DFT results

## V_S + 2F defect close to the a-Al2O3/1L-MoS2 interface, d = 1.5 Å from interface 1 into ML MoS2
r²SCAN+rVV10 results
remark: one site in one model; a broken-symmetry spin state; includes a wider rearrangement of the stack; its depth differs with its charge; not checked against measurements
binding energy (positive if bound) relative to 2 separate atoms of interstitial F 1.8 Å into the amorphous Al2O3 (Fermi level at the CBM of monolayer MoS2): -0.42 eV